Task: estimate the r2SCAN+rVV10 result for Ir on Mo's site in 3R-MoS2 (R3m) (remark: this charge state isn't settled).
Answer: closest iridium–sulfur distance, charge state -1 2.29 Å and displacement of Ir from the lattice site in charge state -1 0.58 Å